Rh2TeBr5 (space group P-1) was studied in r²SCAN+D4, where its total magnetic moment per atom equals 0.00 μ_B/atom.
Ti8FeRh3 (space group P4/mmm) was studied in DFT (r2SCAN) (remark: the magnetic order is undecided), where its total magnetic moment per atom equals 0.01 μ_B/atom.
Within DFT (PBE), SrNi2Si2 (space group I4/mmm) is found to have a total magnetic moment per atom of 0.00 μ_B/atom.
trigonal Sr$_{3}$Mg$_{9}$As$_{8}$ (space group P-3m1, no. 164) was studied in DFT (r2SCAN), where its total magnetic moment per atom equals 0.00 μ_B/atom.
Within DFT (r2SCAN), monoclinic Sb$_{2}$S$_{3}$ (space group C2, no. 5) is found to have a total magnetic moment per atom of 0.00 μ_B/atom.
Within DFT (r2SCAN), L12 HfAl$_{3}$ is found to have a total magnetic moment per atom of 0.00 μ_B/atom.
tetragonal RbCuCl$_{3}$ (space group I4/mcm, no. 140) was studied in r²SCAN+rVV10, where its total magnetic moment per atom equals 0.00 μ_B/atom.
Within DFT (r2SCAN), EuSeO3 (space group R3m) is found to have a total magnetic moment per atom of 1.40 μ_B/atom.
Within DFT (r2SCAN), trigonal Ta$_{2}$BS$_{2}$ (space group P-3m1, no. 164) is found to have a total magnetic moment per atom of 0.00 μ_B/atom.
Within DFT (PBE), orthorhombic TeO$_{3}$ (space group Fddd, no. 70) is found to have a total magnetic moment per atom of 0.00 μ_B/atom.
Within r²SCAN+U, triclinic LiV(PO$_{4}$)F (space group P-1, no. 2) (remark: the magnetic order is undecided) is found to have a total magnetic moment per atom of 0.25 μ_B/atom.
Within HSEsol, rhombohedral RbLiZn$_{3}$S$_{4}$ (space group R3m, no. 160) is found to have a total magnetic moment per atom of 0.00 μ_B/atom.
monoclinic LiLa$_{2}$BiO$_{6}$ (space group P2$_{1}$/c, no. 14) was studied in DFT (r2SCAN), where its total magnetic moment per atom equals 0.00 μ_B/atom.
triclinic CsTlSn$_{2}$Po$_{6}$ (space group P1, no. 1) was studied in DFT (r2SCAN), where its total magnetic moment per atom equals 0.00 μ_B/atom.
Within DFT (r2SCAN), RbMnN2 (space group Fd-3m) is found to have a total magnetic moment per atom of 0.00 μ_B/atom.
full-Heusler Ba$_{2}$HgPb was studied in r²SCAN+rVV10, where its total magnetic moment per atom equals 0.00 μ_B/atom.
Li2HgSBr2 (space group Cmc2_1) was studied in r²SCAN+rVV10, where its total magnetic moment per atom equals 0.00 μ_B/atom.
tetragonal CuPdO$_{2}$ (space group I4$_{1}$22, no. 98) was studied in DFT (r2SCAN), where its total magnetic moment per atom equals 0.00 μ_B/atom.
monoclinic ZrNI (space group P2$_{1}$/m, no. 11) was studied in DFT-LDA, where its total magnetic moment per atom equals 0.00 μ_B/atom.
orthorhombic LiSrN$_{2}$ (space group Pnma, no. 62) was studied in DFT (r2SCAN) (remark: the magnetic order is undecided), where its total magnetic moment per atom equals 0.23 μ_B/atom.
FeRuO3F2 (space group P-1) was studied in DFT (r2SCAN), where its total magnetic moment per atom equals 0.29 μ_B/atom.
Within r²SCAN+U, Mg2Co4GeO8 (space group I4/mmm) is found to have a total magnetic moment per atom of 0.00 μ_B/atom.
Within DFT (r2SCAN), YBeC (space group P63/mmc) is found to have a total magnetic moment per atom of 0.00 μ_B/atom.
AgBiP2Se6 (space group R3) was studied in vdW-DF-cx, where its total magnetic moment per atom equals 0.00 μ_B/atom.